compound, symmetry, case, method, result
K2CuNiF6, I4/mmm, "Ca substituting for K (CaK), 1-in-6 replacement", GGA-PBEsol, substitution energy -2.4 eV
Ag4GeSb3Te8, R-3m, -, HSE, density of states within about 0.4 eV of the Fermi level 0.224 states/eV per atom
Rb2NiBr5(100) surface, I4mm, 18.6 Å slab, GGA-PBEsol, net moment 0.1 μB/atom
Ca4O3F2, C2/m, -, GGA-PBEsol, calculated smallest direct gap 4.205 eV